Calculated properties

the reaction Ru(dmbd)(CO)2* → Ru(dmbd)(CO)* + CO* on Al/Ru-terminated RuAl(110) (dmbd: 2,3-dimethylbutadiene) was studied in rev-vdW-DF2, where its Ru–C distance in the transition state, breaking bond equals 2.43 Å, its magnitude of the imaginary vibrational wavenumber at the saddle point, slab kept rigid equals 185 1/cm, its net adsorbate charge at the transition state from Bader analysis equals -1.47 e and its zero-point energy correction to the forward activation energy equals -0.02 eV.
the reaction Ru(C6H6)(chd)* → Ru(C6H6)* + chd* on Ru(10-15) precovered with 1.2 chd per nm² (1.69 nm² cell, chd: 1,3-cyclohexadiene) was studied in rev-vdW-DF2 (remark: DFT didn't follow the whole path), where its Ru–C distance in the transition state, breaking bond equals 2.18 Å, its magnitude of the imaginary vibrational wavenumber at the saddle point, slab kept rigid equals 235 1/cm, its net adsorbate charge at the transition state from Bader analysis equals -0.48 e and its zero-point energy correction to the forward activation energy equals -0.01 eV.
the reaction Ru(CO)4* → Ru(CO)3* + CO* on Ru/Si-terminated CsCl-type RuSi(110) precovered with 4.1 I per nm² (supercell area of 0.97 nm²) was studied in rev-vdW-DF2 (remark: the saddle has no imaginary mode on a rigid slab; the saddle is mainly another motion than the bond's breaking), where its Ru–C distance in the transition state, breaking bond equals 3.02 Å, its net adsorbate charge at the transition state from Bader analysis equals -0.38 e and its zero-point energy correction to the forward activation energy equals 0.02 eV.